DFT results

| Crystal | Space group | Theory | Result |
|---|---|---|---|
| As₂CoSc | #129 | r2SCAN meta-GGA | bare plasma frequency ω_pl 4.29 eV; Fermi-surface rms average of v_F 4.57 ×10⁵ m/s; resistivity–mean free path product (ρλ) 13.6 ×10⁻¹⁶ Ω m²; min. plasma freq. 2.97 eV; largest intraband plasma frequency 4.82 eV; ρ × λ (best axis) 11.2 ×10⁻¹⁶ Ω m² |
| HfB12 | Fm-3m | r2SCAN meta-GGA | bare plasma frequency ω_pl 6.79 eV; Fermi-surface rms average of v_F 12.2 ×10⁵ m/s; resistivity–mean free path product (ρλ) 13.0 ×10⁻¹⁶ Ω m² |
| Mn2CoB2 | Cmmm | r2SCAN meta-GGA | bare plasma frequency ω_pl 4.52 eV; Fermi-surface rms average of v_F 4.61 ×10⁵ m/s; resistivity–mean free path product (ρλ) 11.8 ×10⁻¹⁶ Ω m²; min. plasma freq. 4.23 eV; largest intraband plasma frequency 4.87 eV; ρ × λ (best axis) 10.5 ×10⁻¹⁶ Ω m² |
| Ta11Ru | Immm | r2SCAN meta-GGA | bare plasma frequency ω_pl 6.02 eV; Fermi-surface rms average of v_F 4.99 ×10⁵ m/s; resistivity–mean free path product (ρλ) 7.21 ×10⁻¹⁶ Ω m²; min. plasma freq. 5.24 eV; largest intraband plasma frequency 6.94 eV; ρ × λ (best axis) 5.49 ×10⁻¹⁶ Ω m² |
| Ir₂RuW₃ | #123 | r2SCAN meta-GGA | bare plasma frequency ω_pl 7.02 eV; Fermi-surface rms average of v_F 6.93 ×10⁵ m/s; resistivity–mean free path product (ρλ) 7.30 ×10⁻¹⁶ Ω m²; min. plasma freq. 4.93 eV; largest intraband plasma frequency 7.86 eV; ρ × λ (best axis) 5.72 ×10⁻¹⁶ Ω m² |
| AsBa₄Pt | #140 | r2SCAN meta-GGA | bare plasma frequency ω_pl 1.83 eV; Fermi-surface rms average of v_F 2.94 ×10⁵ m/s; resistivity–mean free path product (ρλ) 51.1 ×10⁻¹⁶ Ω m²; min. plasma freq. 1.34 eV; largest intraband plasma frequency 2.03 eV; ρ × λ (best axis) 43.4 ×10⁻¹⁶ Ω m² |
| AgAu₂Sc₃ | #164 | r2SCAN meta-GGA | bare plasma frequency ω_pl 4.34 eV; Fermi-surface rms average of v_F 4.74 ×10⁵ m/s; resistivity–mean free path product (ρλ) 12.9 ×10⁻¹⁶ Ω m²; min. plasma freq. 4.11 eV; largest intraband plasma frequency 4.45 eV; ρ × λ (best axis) 12.4 ×10⁻¹⁶ Ω m² |
| NbRu₃Sc₂ | #65 | r2SCAN meta-GGA | bare plasma frequency ω_pl 5.25 eV; Fermi-surface rms average of v_F 7.87 ×10⁵ m/s; resistivity–mean free path product (ρλ) 14.4 ×10⁻¹⁶ Ω m²; min. plasma freq. 4.66 eV; largest intraband plasma frequency 5.77 eV; ρ × λ (best axis) 11.6 ×10⁻¹⁶ Ω m² |
| Ca₃Ga₄Ge₄ | #71 | r2SCAN meta-GGA | bare plasma frequency ω_pl 4.48 eV; Fermi-surface rms average of v_F 7.41 ×10⁵ m/s; resistivity–mean free path product (ρλ) 20.7 ×10⁻¹⁶ Ω m²; min. plasma freq. 3.53 eV; largest intraband plasma frequency 5.07 eV; ρ × λ (best axis) 14.1 ×10⁻¹⁶ Ω m² |
| AgBa₄I₂Tl | #10 | r2SCAN+rVV10 | bare plasma frequency ω_pl 1.65 eV; Fermi-surface rms average of v_F 2.98 ×10⁵ m/s; resistivity–mean free path product (ρλ) 58.4 ×10⁻¹⁶ Ω m²; min. plasma freq. 0.97 eV; largest intraband plasma frequency 2.14 eV; ρ × λ (best axis) 40.6 ×10⁻¹⁶ Ω m² |
| Mo₃NbVW | #11 | r2SCAN meta-GGA | bare plasma frequency ω_pl 6.58 eV; Fermi-surface rms average of v_F 7.23 ×10⁵ m/s; resistivity–mean free path product (ρλ) 8.74 ×10⁻¹⁶ Ω m²; min. plasma freq. 6.24 eV; largest intraband plasma frequency 7.08 eV; ρ × λ (best axis) 7.64 ×10⁻¹⁶ Ω m² |
| AlRu₂Sc | #44 | r2SCAN meta-GGA | bare plasma frequency ω_pl 2.89 eV; Fermi-surface rms average of v_F 2.97 ×10⁵ m/s; resistivity–mean free path product (ρλ) 19.8 ×10⁻¹⁶ Ω m²; min. plasma freq. 2.52 eV; largest intraband plasma frequency 3.22 eV; ρ × λ (best axis) 17.8 ×10⁻¹⁶ Ω m² |